Simulation summary

Within r²SCAN+rVV10, PrAsTe in Pnma (remark: 4f levels left out) is found to have an energy above the ground-state hull of 0.0 meV atom⁻¹, a crystallographic density Dx of 6.89 g/cc and an E_form (SOC) of -1.435 eV atom⁻¹.